Computed values

A Ga atom (bonded to 4 O; 3.38 Å from the defect) at an O vacancy (charge +2; the missing O was bonded to 1 In and 2 Ga; nearest metals Ga at 2.1 Å, Ga at 2.4 Å, Ga at 2.8 Å, In at 3.2 Å and Ga at 3.4 Å) in amorphous oxide of In and Ga in the atomic ratio 1:2 was studied in r2SCAN (remark: not checked against measurements; a learned potential made the glass; includes a lasting rearrangement of the glass; without the cell's charged background, about 0.2 eV higher per unit of positive charge; with the core hole its sign may differ), where its Ga 1s binding energy shift in the initial-state approximation, relative to the Ga mean in the pristine film equals 0.18 eV and its Ga 1s binding energy shift in the initial-state approximation, relative to the same atom without the defect equals 0.06 eV. A Ga atom (bonded to 5 O; to 4 O without the defect; 2.76 Å from the defect) at an O vacancy holding one H (charge -1; as H on metal; the missing O was bonded to 2 In and 1 Zn; nearest metals In at 1.5 Å, In at 1.8 Å, Zn at 2.1 Å, Ga at 3.3 Å and Zn at 3.5 Å) in amorphous InGaZnO4 with a low mass density of 5.24 g cm⁻³ was studied in r2SCAN (remark: not checked against measurements; a learned potential made the glass; it may ionize in a larger cell; metals trap two of the electrons, and in HSE06 such forms are almost never as stable as charge +1; without the cell's charged background, about 0.2 eV higher per unit of positive charge; with the core hole its sign may differ), where its Ga 1s binding energy shift in the initial-state approximation, relative to the Ga mean in the pristine film equals -0.02 eV and its Ga 1s binding energy shift in the initial-state approximation, relative to the same atom without the defect equals -0.03 eV. Within r2SCAN, a Ga atom (with a share of the trapped electrons; neighbours O at 1.88, 1.97 and 2.03 Å; nearest metal Ga at 2.52 Å; 1.51 Å from the defect) at an O vacancy with one H 2.2 Å away (charge -1; as H on metal; the missing O was bonded to 3 Ga; the metals nearest to the vacant site are Ga at 1.5 Å, Ga at 1.6 Å, Ga at 2.2 Å, In at 3.2 Å and Ga at 3.4 Å) in amorphous oxide of In and Ga in the atomic ratio 1:5 (remark: not checked against measurements; a learned potential made the glass; metals trap two of the electrons, and in HSE06 such forms are almost never as stable as charge +1; without the cell's charged background, about 0.2 eV higher per unit of positive charge; with the core hole its sign may differ) is found to have a Ga 1s binding energy shift in the initial-state approximation, relative to the Ga mean in the pristine film of 0.10 eV and a Ga 1s binding energy shift in the initial-state approximation, relative to the same atom without the defect of 0.01 eV. Within r2SCAN, a Ga atom (bonded to 4 O; to 5 O without the defect; 1.69 Å from the defect) at an O vacancy with one H 4.0 Å away (charge +1; as H on metal; the missing O was bonded to 3 Ga; the metals nearest to the vacant site are Ga at 1.7 Å, Ga at 2.1 Å, Ga at 2.4 Å, Ga at 3.0 Å and Ga at 3.4 Å) in amorphous Ga-Zn oxide (Ga:Zn = 5:1) (remark: not checked against measurements; a learned potential made the glass; includes a lasting rearrangement of the glass; without the cell's charged background, about 0.2 eV higher per unit of positive charge; with the core hole its sign may differ) is found to have a Ga 1s binding energy shift in the initial-state approximation, relative to the Ga mean in the pristine film of 0.84 eV and a Ga 1s binding energy shift in the initial-state approximation, relative to the same atom without the defect of 0.97 eV. A Ga atom (bonded to 4 O; 3.37 Å from the defect) at interstitial H (charge +1; as a hydroxyl; nearest metals Ga at 2.4 Å, Ga at 2.4 Å, Ga at 2.6 Å, Ga at 2.7 Å and Ga at 3.4 Å) in amorphous Ga2O3 was studied in r2SCAN (remark: not checked against measurements; a learned potential made the glass; without the cell's charged background, about 0.2 eV higher per unit of positive charge; with the core hole its sign may differ), where its Ga 1s binding energy shift in the initial-state approximation, relative to the Ga mean in the pristine film equals 0.64 eV and its Ga 1s binding energy shift in the initial-state approximation, relative to the same atom without the defect equals 0.15 eV. Within r2SCAN, a Ga atom (neighbours O at 1.79, 1.86, 1.87 and 1.89 Å; nearest metal Ga at 2.91 Å) in amorphous 4:1:1 indium-gallium-zinc oxide (melt-quench model no. 6, without defects) (remark: not checked against measurements; a learned potential made the glass) is found to have a Ga 1s binding energy shift in the initial-state approximation, relative to the Ga mean in the pristine film of 0.14 eV. Within r2SCAN, a Ga atom (bonded to 4 O; 3.93 Å from the defect) at an O vacancy holding two H (charge 0; as two H on metals; the missing O was bonded to 2 In and 2 Ga; nearest metals Ga at 2.2 Å, Ga at 2.2 Å, In at 2.3 Å, In at 2.8 Å and In at 3.4 Å) in amorphous oxide of In and Ga in the atomic ratio 1:1 (remark: not checked against measurements; a learned potential made the glass; with the core hole its sign may differ) is found to have a Ga 1s binding energy shift in the initial-state approximation, relative to the Ga mean in the pristine film of 0.22 eV and a Ga 1s binding energy shift in the initial-state approximation, relative to the same atom without the defect of 0.13 eV. Within r2SCAN, a Ga atom (bonded to 4 O; 3.09 Å from the defect) at an O vacancy (charge 0; the missing O was bonded to 2 Ga and 1 Zn; nearest metals Zn at 1.4 Å, Ga at 1.7 Å, Ga at 3.0 Å, Ga at 3.1 Å and Ga at 3.4 Å) in amorphous oxide of Ga and Zn in the atomic ratio 1:1 (remark: not checked against measurements; a learned potential made the glass; with the core hole its sign may differ) is found to have a Ga 1s binding energy shift in the initial-state approximation, relative to the Ga mean in the pristine film of -0.29 eV and a Ga 1s binding energy shift in the initial-state approximation, relative to the same atom without the defect of -0.12 eV.